formula & symmetry & theory & density of states N(E) averaged over approximately EF ± 0.4 eV [states/eV per atom] \\
\hline
triclinic HfNiZn11 & No. 2 & DFT-PBEsol & 0.317 \\